Computed values

[r²SCAN] (10-10) Ir2NiO6 surface [P321, no. 150]: work function = 6.1 eV
[r²SCAN] TiTc2Al [Fm-3m], (311) surface: work function = 3.7 eV
[r²SCAN] CsCuAu4 [Cmmm], (201) surface: work function = 3.5 eV
[r²SCAN] Ta2C [R-3m], (10-17) surface: work function = 3.9 eV
[r²SCAN] Ru3Al [P63/mmc], (20-21) surface: work function = 4.8 eV
[r²SCAN] Co5Rh6Ge [P-3m1], (20-21) surface: work function = 4.9 eV
[r²SCAN] (0 0 1) Cu2Te surface [C2/m, no. 12]: work function = 4.4 eV
[r²SCAN] (0001) TaSi2P4 surface [P63/mmc, no. 194]: work function = 5.5 eV
[r²SCAN] (10-11) NiAs-type NbS surface: work function = 3.6 eV
[r²SCAN] ErPd3Ge2 [C2/m], (201) surface: work function = 3.5 eV
[r²SCAN] Sc2Re3Os [P63/mmc], (11-22) surface: work function = 4.1 eV
[r²SCAN] (1 0 3) Pt2Co2Ca surface [I4/mmm, no. 139]: work function = 4.1 eV
[r²SCAN] (0 0 1) Pd4LaCsSi4 surface [P4/mmm, no. 123]: work function = 1.0 eV
[r²SCAN] (1 1 0) NbAs surface [I41md, no. 109]: work function = 4.0 eV
[r²SCAN] (0 1 0) PtTm2 surface [Pnma, no. 62]: work function = 3.3 eV
[r²SCAN] (1 0 0) AlCo3Mn2 surface [Cmmm, no. 65]: work function = 4.5 eV
[r²SCAN] (3 3 1) RhReHf2 surface [Fm-3m, no. 225]: work function = 4.1 eV
[DFT-LDA] YGe3 [Cmcm], (111) surface: work function = 3.9 eV
[r²SCAN] RhPdAuIn2 [Cmmm], (100) surface: work function = 4.6 eV
[r²SCAN] (0 0 1) MoNbAs2S4 surface [P21/c, no. 14]: work function = 6.2 eV
[GGA-PBEsol] CsY3Te4 [R-3m], (01-18) surface: work function = 2.9 eV
[r²SCAN] NaThPd6 [P4/mmm], (100) surface: work function = 3.5 eV
[r2SCAN+rVV10] Sc7Zr2N6 [P-31m], (10-13) surface: work function = 3.6 eV
[r²SCAN] (0 1 3) Ni4GeSi surface [P21/m, no. 11], NSP calculation: work function = 5.0 eV
[r²SCAN] Sc6Ta2C7 [C2/m], (111) surface: work function = 3.3 eV
[r²SCAN] Pt5Sb3 [Pbam], (021) surface: work function = 4.6 eV
[r²SCAN] (1 1 1) AcNdON surface [P4/mmm, no. 123]: work function = 2.8 eV
[r²SCAN] EuPt2Si2 [I4/mmm], (102) surface: work function = 3.5 eV
[r2SCAN+rVV10] (20-21) GdO surface [P63/mmc, no. 194]: work function = 3.3 eV
[r²SCAN] BaPt2Sn [P63/mmc], (10-13) surface: work function = 3.5 eV
[GGA-PBEsol] TiTa3Si2 [Cmmm], (100) surface: work function = 4.6 eV
[r²SCAN] Sc3Ag2Zn2 [Immm], (001) surface: work function = 3.3 eV